Simulation summary

[r2SCAN] NbPt3, (100) film, about 9 Å thick: workfunction = 5.03 eV
[PBEsol] BaSrCuGe (11-20) surface (space group R3m), thickness t = 8.6 Å: workfunction = 2.68 eV
[AM05] CaCu2Al2 (100) surface (space group P4/nmm), thickness t = 6.2 Å: workfunction = 3.27 eV
[TASK] Y2RuIn3 (10-10) surface (space group P6_3/mmc), thickness t = 15.0 Å: workfunction = 3.00 eV
[PBEsol] Mn2Ga2Sn (10-10) surface (space group P-3m1), thickness t = 3.8 Å: workfunction = 4.26 eV
[AM05] Cr3Al4 (100) surface (space group I4/mmm), thickness t = 7.5 Å (remark: doubtful): workfunction = 3.66 eV
[r2SCAN+SOC] Sr2Pt2Al3 (001) surface (space group C2/m), thickness t = 19.4 Å: workfunction = 3.28 eV
[r2SCAN] ScPdGa, thin film exposing the (001) face, ~8 Å thick, outermost Ga replaced by Si: workfunction = 4.39 eV